Calculated properties

* rubidium potassium neptunium telluride RbK₃Np₂Te₆ [#12]: r2SCAN+rVV10 shifted to the HSE06 gap calculated excess of the optical onset over the energy gap 0.15 eV, threshold energy for direct absorption of 10 per micrometer 1.84 eV, α at 589 nm (direct transitions only) 13 per μm, ideal solar conversion efficiency of a 0.5 micron thick PV cell without phonon-assisted absorption 27.6 %
* lithium scandium titanium sulfide Li₃Sc₃TiS₈ [#166]: r2SCAN shifted to the HSE06 gap calculated excess of the optical onset over the energy gap 0.07 eV, threshold energy for direct absorption of 10 per micrometer 2.61 eV, α at 589 nm (direct transitions only) 4.0 per μm, ideal solar conversion efficiency of a 0.5 micron thick PV cell without phonon-assisted absorption 23.3 %